CHCOH adsorbed on Cu(111) was studied in RPBE//rev-vdW-DF2 (remark: the same calculation in rev-vdW-DF2 missed its lab check), where its E_ad (negative = bound) equals -1.14 eV and its energy of formation from CH4(g), H2O(g) and H2(g) equals 4.50 eV.
An O atom (bonded to 1 In and 3 Zn; to 2 In and 2 Zn without the defect; 3.64 Å from the defect) at interstitial H (charge -1; as a hydroxyl; nearest metals Zn at 2.4 Å, Zn at 2.5 Å, Zn at 2.6 Å, Ga at 2.6 Å and Zn at 3.0 Å) in a-In–Ga–Zn–O with cation ratio In:Ga:Zn = 1:3:6 was studied in LAK on r2SCAN geometries (remark: such values missed their lab check; a learned potential made the glass; metals trap two of the electrons, and in HSE06 such forms are almost never as stable as charge +1; includes a lasting rearrangement of the glass), where its oxygen-17 quadrupolar coupling C_Q equals 2.40 MHz.
Au on Ge's site in zinc-blende GeSi (F-43m) (ordered model, charge -1) was studied in r2SCAN (remark: rough, as its electronic state depends on the k-points), where its Au–Si distance to the 3 nearest Si neighbors equals 2.38 Å and its Au–Si distance (4th nearest Si atom) equals 2.39 Å.
P incorporated on the N sublattice (PN) in β-Si3N4 (P63/m) (charge -1, spin 1/2, on the N site with 3 Si at a mean 1.74 Å, about C1 symmetry, nucleus: Si with 3 N at 1.75 to 1.76 Å, 1 P at 2.18 Å and 1 Si at 2.45 Å, with the most spin) was studied in PBEsol on HSE06 geometries (remark: this charge is never the stable one), where its net spin within the atom's Voronoi cell equals 0.297 electrons.
The reaction O-H* + Ru(tmm)(CO)3 → O-Ru(CO)3(tmm·H)* (Ru(tmm)(CO)3 = tricarbonyl(trimethylenemethane)ruthenium) at a full inhibitor layer of 1,2,4-triazole (bound by triazole + OH* → C2H2N3* + H2O; 3.4 per nm²) on OH-terminated amorphous SiO2 (4.1 OH nm⁻²) (surface cell area 1.45 nm²) was studied in HSE06-D3(BJ)//r2SCAN+rVV10 (remark: not checked against measurements; an unconfirmed saddle; one patch of a glass that a learned potential made; the slab has a lower form), where its TS energy relative to separated reactants equals 1.73 eV, its ΔE‡ (from the adsorbed state) equals 2.34 eV and its transition-state destabilization by the inhibitor (positive if raised), inhibited minus uninhibited surface at their respective best sites equals 1.61 eV.
A Zn atom (bonded to 5 O; to 4 O without the defect; 3.90 Å from the defect) at interstitial H (charge -1; as a hydroxyl; nearest metals Zn at 2.4 Å, Zn at 2.6 Å, In at 2.8 Å, In at 2.8 Å and In at 2.9 Å) in InGaZnO4 in the amorphous phase was studied in r2SCAN (remark: not checked against measurements; a learned potential made the glass; it may ionize in a larger cell; metals trap two of the electrons, and in HSE06 such forms are almost never as stable as charge +1; without the cell's charged background, about 0.2 eV higher per unit of positive charge; with the core hole its sign may differ), where its initial-state Zn 1s binding energy relative to the average for zinc in the defect-free film equals -0.21 eV and its ΔE_B(Zn 1s, initial state) with respect to the same site in the defect-free cell equals 0.07 eV.
Within r2SCAN-D4//ωB97X-D3(BJ), the reaction Ni(PF3)2(g) → Ni(PF3)(g) + PF3(g) (remark: not checked against measurements) is found to have a BDE(0 K) of 1.94 eV.
A Ga atom (bonded to 5 O; to 4 O without the defect; 3.09 Å from the defect) at interstitial H (charge +1; as a hydroxyl; nearest metals Ga at 2.3 Å, Ga at 2.4 Å, Ga at 2.5 Å, Ga at 2.5 Å and Ga at 3.1 Å) in a-Ga-Zn-O (cation ratio Ga:Zn = 5:1) was studied in HSE06 on r2SCAN geometries (remark: such values missed their lab check; a learned potential made the glass), where its ⁷¹Ga QCC (C_Q) equals 9.8 MHz.
an anatase TiO2 supercell of 16 formula units with 1 Ti replaced by Ba and 2 H added interstitially (most stable arrangement identified, C2 cell fully relaxed at 0 GPa) was studied in r2SCAN+rVV10 (remark: not checked against measurements), where its average length of the bonds to titanium equals 1.940 Å, its shortest nearest-neighbour bond length at Ti sites equals 1.789 Å, its effective number of nearest neighbors around Ti equals 5.7, its maximum Ti displacement from the ideal position equals 0.29 Å, its average length of the bonds to barium equals 2.518 Å and its shortest nearest-neighbour bond length at Ba sites equals 2.471 Å.
the reaction CHCHCHC* → CCHCHC* + H* on Si-terminated NbSi2(10-12) was studied in r2SCAN+rVV10//rev-vdW-DF2 (remark: the same calculation in rev-vdW-DF2 missed its lab check), where its E_a from the adsorbed reactant equals 0.95 eV.
Within HSE06, a Sb-vacancy complex (SbSi–VSi) in c-Si (charge 0, spin 1/2, about Cs symmetry, nucleus: Si with 3 Si at 2.34 to 2.35 Å and 1 Sb at 2.59 Å, 6.02 Å from the atom with the most spin) (remark: the ground state is unsure; the isotropic part lacks core polarization) is found to have a smallest-magnitude principal value of the ²⁹Si hyperfine tensor of -11.4 MHz, a ²⁹Si hyperfine parameter A_2 (principal values ordered by magnitude) of -11.7 MHz and a largest-magnitude principal value of the ²⁹Si hyperfine tensor of -26.5 MHz.
An In atom (bonded to 6 O; 3.14 Å from the defect) at an O vacancy holding two H (charge +2; as one H on metal and a hydroxyl; the missing O was bonded to 1 Ga and 3 Zn; nearest metals Ga at 1.7 Å, Zn at 2.1 Å, Zn at 2.2 Å, Zn at 2.7 Å and Ga at 3.0 Å) in amorphous In-Ga-Zn oxide (In:Ga:Zn = 1:3:2) was studied in r2SCAN (remark: not checked against measurements; a learned potential made the glass; includes a lasting rearrangement of the glass; without the cell's charged background, about 0.2 eV higher per unit of positive charge; with the core hole its sign may differ), where its initial-state In 1s binding energy relative to the average for indium in the defect-free film equals 0.28 eV and its ΔE_B(In 1s, initial state) with respect to the same site in the defect-free cell equals 0.20 eV.